DFT results

MnSnO3 (R3c)
functional: PET-OMat-S (machine-learned potential)
remark: not the ground state
c44: 72.02 GPa
max. Γ phonon freq. (computed cell): 628.0 cm⁻¹
polycrystalline Poisson's ratio ν (Hill average): 0.300
longitudinal wave velocity of the polycrystalline aggregate: 6.400 km s⁻¹
aggregate shear-wave velocity VS: 3.422 km s⁻¹
θD^el: 492.9 K